Calculated properties

* AlMo₃ (No. 223), vacancy-mediated Ni diffusion, on Mo's site, paired with a vacancy of Mo: r²SCAN (remark: not checked against measurements; an upper bound; activation energies built on it missed their lab check) migration barrier (along [010]) 2.93 eV, upper bound on the migration barrier (in all three dimensions) 3.09 eV, top of the highest hop in which the guest moves (above the lowest guest-vacancy pair) 1.91 eV
* the second transition state in the aqueous cleavage of the Si-Si bond of SiH(OSiH3)2-SiH3 (a cluster model of silicon's native oxide) by HF with H3O⁺, 3 further explicit waters, etchant at 1 mol/L, its parts already together, associative path; at this point: Si-Si breaks and H transfer: B3LYP-D4/C-PCM Si-Si distance (bond to the leaving group) 3.250 Å, magnitude of the imaginary frequency 188 cm-1
* pre-reactive complex of the gas-phase protonolysis reaction MoO₂I₂ + (CH₃)₂NNH₂ -> MoO₂(CH₃N(CH₃)NH)I + HI, singlet: r2SCAN-D4//ωB97X-D3(BJ) (remark: not checked against measurements) enthalpy at 298 K relative to the separated reactants -71.7 kJ/mol
* Si–N bond cleavage in the silicon nitride cluster model SiF₃-N(SiH₃)₂ by HF with H₃PO₄ in aqueous solution, 3 further explicit waters, etchant at 1 mol/L, its parts already together, associative path: r2SCAN-D4/SMD//B3LYP-D4 (remark: this method missed its lab check; another of the molecules may react from a side branch more easily; ωB97M-V's Si-N barriers are far below those from measured etch rates) Gibbs energy barrier at 25 °C (largest rise from the reactants or any minimum reached first) 30.4 kJ/mol, log10 of the Eyring rate per bond in s⁻¹ (25 °C, 1 mol/L of preassociated etchant) 7.5
* fully strained Al₀.₂₅Ga₀.₇₅N epilayer on GaN(0001), Ga atom (bonded to 1 H at 1.83 Å and 4 N at 1.97 to 2.03 Å; bonded to the added H; 3.5 Å into the GaN from the interface at the Ga face (0001) of GaN) at interstitial H (charge -1; 2.9 Å into the GaN from the interface at the Ga face (0001) of GaN) in a stack: PBEsol ΔSCF on HSE06 geometries (remark: atoms' shifts narrowly missed their lab check; one small model of the interface; the alloy is an ordered stand-in) core-level Ga 2p binding-energy shift (relative to the mean line inside the GaN without the defect) -0.64 eV, initial-state part of the Ga 2p shift (relative to the mean line inside the GaN without the defect) -0.63 eV, final-state (screening) part of the Ga 2p shift (relative to the mean line inside the GaN without the defect) -0.01 eV
* vacuum-separated ZrO₂ (100) slab containing 6 cation planes and constructed from the non-centrosymmetric orthorhombic structure (space group Pca2_1), polar axis c, 1×2 cell, bare, doped with 2 Sm for Zr and 1 O vacancy per 51 Å² cell, dopants in the outermost cation layer: one-shot HSE06 on r2SCAN+rVV10 orbitals and geometries (remark: not checked against measurements; the doped film is only metastable) solution energy (taking up bixbyite Sm2O3 and giving off monoclinic ZrO2) 0.102 eV per Sm
* Pt monomer on Cu(110): transition-state theory on r2SCAN+rVV10 (remark: this method missed its lab check on barriers; the prefactor is assumed, and may be tenfold off) rate per path of exchange with a surface atom (25 °C) 1.1e+07 s⁻¹, rate per path of exchange with a surface atom (100 °C) 1.2e+08 s⁻¹, rate per path of exchange with a surface atom (250 °C) 1.9e+09 s⁻¹, rate per path of exchange with a surface atom (400 °C) 8.8e+09 s⁻¹
* indium gallium zinc oxide (No. 10), Ga-on-Zn antisite defect complexed with a Zn-on-Ga antisite defect, with its cations ordered, net spin 1 μB at charge +1 and 0 μB at charge 0, in a metastable form at charge +1: DD-r2SCAN (remark: such barriers missed their lab check, and real ones can be far lower) classical capture barrier from the configuration-coordinate curves (electron capture at charge +1) 0.75 eV
* gaseous Mo(NtBu)(NMe2)2, name: (tert-butylimido)bis(dimethylamido)molybdenum: G0W0@ωB97X-D3(BJ)//ωB97X-D3(BJ) (remark: not checked against measurements; a ground state's spin is unsure) binding energy of occupied level 19 (counted from the highest, with levels of like energy grouped) 17.4 eV, binding energy of occupied level 20 (counted from the highest, with levels of like energy grouped) 20.0 eV, binding energy of occupied level 21 (counted from the highest, with levels of like energy grouped) 22.2 eV, binding energy of occupied level 22 (counted from the highest, with levels of like energy grouped) 22.7 eV, binding energy of occupied level 23 (counted from the highest, with levels of like energy grouped) 22.8 eV, binding energy of occupied level 24 (counted from the highest, with levels of like energy grouped) 26.4 eV
* cyclo[C(CH₂CH₃)CH(O)CHCHCH]_ad + O_ad → cyclo[C(CHCH₃)CH(O)CHCHCH]_ad + OH_ad on the (100) surface of Rh: harmonic transition-state theory on optB88-vdW//rev-vdW-DF2 (remark: the same calculation in rev-vdW-DF2 missed its lab check on barriers) log10 of the forward rate constant in s⁻¹ (200 °C, per site at unit coverages) 3.7, log10 of the forward rate constant in s⁻¹ (300 °C, per site at unit coverages) 5.2, log10 of the forward rate constant in s⁻¹ (400 °C, per site at unit coverages) 6.3, log10 of the backward rate constant in s⁻¹ (300 °C, per site at unit coverages) 3.9
* amorphous In-Zn mixed oxide with a molar In-to-Zn ratio of 5:1, In atom (with a share of the trapped electrons; neighbours O at 2.20, 2.24, 2.25 and 2.26 Å; nearest metal In at 2.98 Å; 2.81 Å from the defect) at interstitial H (charge -1; as a hydroxyl; nearest metals Zn at 2.5 Å, Zn at 2.7 Å, In at 2.8 Å, In at 2.8 Å and In at 2.9 Å): r2SCAN ΔSCF (remark: not checked against measurements; a learned potential made the glass; it may ionize in a larger cell; metals trap two of the electrons, and in HSE06 such forms are almost never as stable as charge +1; without the cell's charged background, about 0.2 eV higher per unit of positive charge) core-level In 3d binding-energy shift (relative to its element's mean in the defect-free film) 0.09 eV
* surface Al(C₂H₅)₃ splitting into Al(C₂H₅)₂ and C₂H₅, all adsorbed, on Al/Ir-terminated IrAl(110) precovered with 2.9 CH₂CHCH₂ per nm², 1.02 nm² cell: harmonic transition-state theory on rev-vdW-DF2 (remark: this method missed its lab check on clean surfaces' barriers; the barrier may be too high, as the path starts above the reactants' lowest state; the layer rearranges into a higher form than its reference, and a lower one may exist; no saddle was found on the path; may be too fast, as any rise to the separated fragments isn't counted) log10 of the reaction probability per collision from the gas (300 °C, if the layer doesn't block it) -8.8
* In:ZrO₂ in the antipolar Pbca phase, 6.25 cation% In, with compensating V_O on 1.56% of O sites, clamped to the polar phase's (111) plane at -2% biaxial strain, in its own lowest orientation, one quasi-random Zr30In2O63 cell: LDA (remark: not checked against measurements) shortest edge of the pseudocubic cell 4.967 Å, middle edge of the pseudocubic cell 5.018 Å, longest edge of the pseudocubic cell 5.170 Å
* amorphous 3:1:1 indium-gallium-zinc oxide, O atom (bonded to 3 In and 1 Zn; 3.88 Å from the defect) at an O vacancy with one H 3.6 Å away (charge -1; as H on metal; the missing O was bonded to 3 In; the metals nearest to the vacant site are Ga at 1.7 Å, In at 1.7 Å, In at 2.3 Å, In at 3.1 Å and In at 3.1 Å): HSE06 on r2SCAN geometries (remark: such values missed their lab check; a learned potential made the glass; it may ionize in a larger cell; metals trap two of the electrons, and in HSE06 such forms are almost never as stable as charge +1) quadrupole coupling C_Q of ¹⁷O -2.15 MHz
* CH₃CH(CH₃)OH(ads) → CH₃C(CH₃)OH(ads) + H(ads) on Mo(110) at an I precoverage of 5.3 nm⁻², 1.12 nm² cell: harmonic transition-state theory on RPBE//rev-vdW-DF2 (remark: the layer rearranges into a higher form than its reference, and a lower one may exist; may be too fast, as any rise to the separated fragments isn't counted) log10 of the reaction probability per collision from the gas (300 °C, if the layer doesn't block it) -26.1
* gaseous SrMe, name: methylstrontium: binary-encounter-Bethe (BEB) theory on G0W0 levels//ωB97X-D3(BJ) (remark: not checked against measurements) electron energy at the peak of the ionization cross section 42 eV
* amorphous Ga₂O₃, O atom (bonded to 3 Ga; 2.89 Å from the defect) (the higher in coupling of 2 such) at an O vacancy holding one H (charge +1; as H on metal; the missing O was bonded to 3 Ga; nearest metals Ga at 1.7 Å, Ga at 1.9 Å, Ga at 2.8 Å, Ga at 2.9 Å and Ga at 3.2 Å): r²SCAN (remark: such values missed their lab check; a learned potential made the glass) quadrupole coupling C_Q of ¹⁷O 6.38 MHz, field-gradient asymmetry η 0.27
* MgCl₂(10-14) surface, reaction Mg(OH)2* → Mg vacancy + Mg(OH)2(g) at a top Mg atom (originally bonded to 5 Cl), 1.56 nm² cell: r2SCAN+rVV10 (remark: not checked against measurements) desorption energy of the etch product 4.99 eV
* PH₃ on AlN(10-10) with NH₂ on all top Al sites and H on all top N sites, one per site, coverage 1.08 per nm², intact: ωB97M-V//r2SCAN+rVV10 (remark: not checked against measurements) adsorption energy (negative if bound) -0.26 eV
* an O vacancy near the interface of ZrO2/SiO2 on Si(001), 4.7 Å into the amorphous ZrO2 from interface 3, the second interface of SiO2 with ZrO2, at a site bonded to 3 Zr: HSE06 (remark: one site in one model) net spin moment (charge state 0) 0.00 μB, shortest distance across the vacancy, Zr-Zr (charge state 0) 3.62 Å
* the aqueous reaction CH3C(O)OOH + SiF3(SiH(SiH3)2) → CH3COOH + SiF3(OSiH(SiH3)2), undissociated molecules at 1 mol/L in pure water, no explicit solvent: ωB97M-V/SMD//B3LYP-D4 (remark: checked against only a few measurements) Gibbs energy of reaction at 25 °C -513.3 kJ/mol, electronic energy of reaction -519.9 kJ/mol
* a single Cr adatom at an A step (with a square microfacet) of Au(111): RPBE (remark: the same calculation in r2SCAN+rVV10 missed its lab check on metal adatoms) adsorption energy at the step's foot, from the free atom (negative if bound) -2.686 eV
* zinc-blende SiGe, Zn substituting for Si, an ordered alloy, charge -1, spin 1/2, about Cs symmetry, nucleus: Si with 4 Ge at 2.40 to 2.41 Å, 6.08 Å from the atom with the most spin: PBEsol on HSE06 geometries (remark: probably depends on the cell's size; the isotropic part lacks core polarization) isotropic ²⁹Si hyperfine coupling a -6.26 MHz, axial ²⁹Si hyperfine coupling b (A∥ = a + 2b) -2.96 MHz
* Rh monomer on Pd(111): transition-state theory on PBEsol (remark: the same calculation in r2SCAN+rVV10 missed its lab check on barriers) rate per path of hopping in the easiest direction (25 °C) 4.8e+10 s⁻¹, rate per path of hopping in the easiest direction (100 °C) 1.1e+11 s⁻¹
* the reaction Ir(EtCp)(cod)* + O* → Ir(cyclo[CH2CH2CHCHCH2CHCHCH])(EtCp)* + OH* on Ir(100), cod: 1,5-cyclooctadiene: RPBE//rev-vdW-DF2 (remark: this method puts whole depositions too far uphill; an adsorbate's ring lies on the surface, and has nearly left its metal) reaction energy (each species adsorbed separately) -1.62 eV
* amorphous Ga-Zn oxide (Ga:Zn = 1:2), Zn atom (bonded to 4 O at 1.95 to 2.12 Å), defect-free, quenched sample 5: HSE06 on r2SCAN geometries (remark: such values missed their lab check; a learned potential made the glass) quadrupole coupling C_Q of ⁶⁷Zn 24.6 MHz
* cuprite dicopper oxide, N substituting for O complexed with N substituting for O, in its lowest form at each charge: HSE06 (remark: the spin is unsure; the supercell may bias an open shell's anisotropy; not checked against measurements) lowest principal value of the elastic dipole (positive if it expands the crystal) (charge +1, Fermi level at the valence band top) -4.1 eV, middle principal value of the elastic dipole (positive if it expands the crystal) (charge +1, Fermi level at the valence band top) -2.4 eV, highest principal value of the elastic dipole (positive if it expands the crystal) (charge +1, Fermi level at the valence band top) -0.3 eV
* reaction of surface-bound Mo(NH₂)Cl₅ with one hydrogen adatom that leaves Mo(NH₂)Cl₄ and HCl adsorbed on the Mo/N-terminated (001) face of beta-phase Mo₂N: harmonic transition-state theory on optB88-vdW//rev-vdW-DF2 (remark: the same calculation in rev-vdW-DF2 missed its lab check on barriers; a much lower path may exist; only an estimate, as no saddle converged) log10 of the forward rate constant in s⁻¹ (200 °C, per site at unit coverages) -2.4, log10 of the forward rate constant in s⁻¹ (300 °C, per site at unit coverages) 0.2, log10 of the forward rate constant in s⁻¹ (400 °C, per site at unit coverages) 2.0, log10 of the backward rate constant in s⁻¹ (300 °C, per site at unit coverages) -8.8
* O-substituted cubic BN (F-43m) ([O] = 5.3×10²¹ cm⁻³, 6.25% of N sites), periodic array of neutral dopants, at the undoped r2SCAN lattice, no spin-orbit coupling: HSE06 on r2SCAN geometries (remark: not checked against measurements; the mass is rough, as the band is strongly mixed) band velocity relative to the undoped band's (corrected for the array's band folding, at the Fermi surface) 1.05
* substitutional niobium on an ruthenium site in a-Ru₄₆W₂₈N₂₆, mean over sites: PBEsol on r2SCAN geometries (remark: not checked against measurements; a learned potential made the glass; only 2 sites gave a value; sites were chosen for an easy hop of the host's atom) barrier to hop into a neighbouring Ru vacancy 0.53 eV
* bare β-Si3N4(0001), C atom (bonded to 3 H and C) of intact adsorbed Pt(MeCp)Me3, coverage 0.67 per nm²: r2SCAN+rVV10 (remark: the surface is metastable, as it has a lower form; partly dissociated, with a bond stretched by over 18%; at best metastable, as a reacted form is lower) bond length C-H 1.09 Å, bond length C-C 1.49 Å, height above the adsorbate-free surface's top heavy atom 5.0 Å
* solid Sn(C16H36N3O)2 (C16H36N3O has SMILES CC(C)(C)NCC([O-])(CNC(C)(C)C)CNC(C)(C)C), molecular crystal, space group P21/c, 4 formula units per primitive cell: rev-vdW-DF2 density 1.178 g/cm³, lattice constant along the unique axis 15.479 Å